Simulation summary

crystal, symmetry, system, theory, remark, result
HfZrSbAs, "P63mc, No. 186", "tantalum-on-zirconium substitution (Ta(Zr)), 1 in 8", PET-MAD-S 1.6 (machine-learned potential), -, substitutional energy 2.16 eV
hexagonal YGaO3, "P63cm, No. 185", "strontium-on-yttrium substitution (Sr(Y)) (site 1 of 2), 1 in 6", DFT (PBEsol), -, total spin moment per cell 1 Bohr magnetons; largest local spin magnetic moment μ_spin 0.185 Bohr magnetons
Y4CS3, "I4/mmm, No. 139", "chlorine-on-sulfur substitution (Cl(S)) (site 1 of 2), 1 in 12", r2SCAN+rVV10, -, substitutional energy 1.32 eV
intermetallic V5Cr, "Cmmm, No. 65", -, DFT (r2SCAN), -, V/N 12.9 Å3/atom
palladium zinc arsenide Pd8Zn2As, "Immm, No. 71", "(001) slab, 19.7 Å film", SG4, -, E_vac − E_F 4.86 eV
zinc indium tin antimonide ZnIn2SnSb4, "I-42m, No. 121", "(100) slab, 6.4 Å film", DFT (PBEsol), -, E_vac − E_VBM 4.82 eV
kesterite BeCu2SnSe4, -, "lead-on-tin substitution (Pb(Sn)), 1 in 4", hybrid DFT (HSE06), doubtful, calculated width of the largest electronic gap close to E_F 0.579 eV
V5RhSi2, P-4m2, -, hybrid DFT (HSE06), -, D(E) averaged from about 0.4 eV below to about 0.4 eV above E_F 0.484 states/eV per atom
intermetallic Sc5ZrRh4, "P4/mmm, No. 123", "(110) slab, 6.8 Å film", DFT (r2SCAN), doubtful, D(E) averaged from about 0.2 eV below to about 0.2 eV above E_F 0.768 states/eV per atom
HgGa4Sb4Te, "R3m, No. 160", "(11-20) slab, 8.7 Å film", HSEsol, -, calculated E_g 1.14 eV
intermetallic LaYInGa, "F-43m, No. 216", "(110) slab, 10.5 Å film", optB86b-vdW, -, E_vac − E_F 3.40 eV
tantalum nickel arsenide TaNi7As2, "I4/mmm, No. 139", "(100) slab, 3.7 Å film", SOGGA, -, E_vac − E_F 4.56 eV
gamma-manganese(IV) oxide, "C2/m, No. 12", "(001) slab, 15.0 Å film", HISS, not the ground state, E_vac − E_VBM 9.29 eV
RhPd4Ni4, I4/mmm, -, HSE12, -, total magnetic moment per atom 0.67 μB/atom
intermetallic Mn2FePdNi8, "Amm2, No. 38", -, DFT (PBEsol), -, D(E) averaged from about 0.4 eV below to about 0.4 eV above E_F 0.920 states/eV per atom; spin polarisation in the vicinity of the Fermi level -5.60 %; largest local spin magnetic moment μ_spin 3.321 Bohr magnetons
intermetallic Au7Ag2, "P-31m, No. 162", "neutral missing silver atom (v(Ag)), 27-atom cell", HISS, doubtful, D(E) averaged from about 0.4 eV below to about 0.4 eV above E_F 0.285 states/eV per atom
Cu3Au-type PdCu3, -, "iridium-on-copper substitution (Ir(Cu)), 1 in 24", r2SCAN+D3(BJ)-ATM, -, D(E) averaged from about 0.4 eV below to about 0.4 eV above E_F 0.403 states/eV per atom
Al3PAs2, P63mc, "Ge substituting for As (site 1 of 2), 1 in 16", hybrid DFT (HSE06), -, calculated width of the largest electronic gap close to E_F 1.734 eV; calculated E_LUMO − E_HOMO 0.000 eV
intermetallic VWSn, "I4/mmm, No. 139", "(110) slab, 6.7 Å film", WC, doubtful, total magnetic moment per atom 0.29 μB/atom
calcium silver phosphide CaAg4P2, "P42/mnm, No. 136", -, DFT (PBEsol), without LO-TO splitting, top zone-centre optical mode 303 1/cm
intermetallic Ir4Rh4Ni, "I4/mmm, No. 139", "(110) slab, 11.3 Å film", DFT (PBEsol), -, calculated E_g 0.00 eV
Y3RhPd2In2Sn, "Amm2, No. 38", "(010) slab, 13.2 Å film", HSE12s, doubtful: it includes the strain energy of another functional's geometry, γ_surf 1.37 J/m2
cesium indium bromide CsInBr3, "Fm-3m, No. 225", "(110) slab, 16.1 Å film", DFT (PBEsol), -, γ_surf 0.11 J/m2
intermetallic NiCuAl4, "P-3m1, No. 164", "(10-10) slab, 4.9 Å film", MS0, -, E_vac − E_F 4.40 eV
MnFe2F8, I-42m, "(101) surface, 8.7 Å film", DFT (r2SCAN), not the ground state, nearest-neighbor distance averaged over all atoms 1.893 angstrom; distance between the top and bottom atomic planes of the slab 9.299 angstrom; minimum interatomic distance 1.756 angstrom
gallium selenide Ga2Se5, "C2/m, No. 12", -, rVV10, -, bulk modulus 24 GPa
aluminum gallium lead bromide AlGaPbBr6, "R3, No. 146", -, DFT-LDA, -, V/N 29.3 Å3/atom
lanthanum zirconium oxide La4Zr3O12, "R-3, No. 148", "neutral missing zirconium atom (v(Zr)) (site 1 of 2), 38-atom cell", TM, -, total spin moment per cell 4 Bohr magnetons; largest local spin magnetic moment μ_spin 0.516 Bohr magnetons
SrAs2O6, "P63/mcm, No. 193", "(10-11) slab, 5.9 Å film", DFT (PBEsol), -, γ_surf 0.84 J/m2
strontium silver zirconium sulfide Sr2Ag2ZrS5, "C2/m, No. 12", "(010) slab, 7.7 Å film", DFT-LDA, doubtful: it includes the strain energy of another functional's geometry, γ_surf 0.69 J/m2
ordered ZnSe0.8Te0.2, "Imm2, No. 44", "neutral zinc self-interstitial (Zn(i)), 30-atom cell, from the pure elements", DFT (r2SCAN), -, E_f 2.83 eV
intermetallic Yb2Au2Pb, "P4/mbm, No. 127", "tin-on-lead substitution (Sn(Pb)), 1 in 6", DFT (r2SCAN), -, substitutional energy -0.15 eV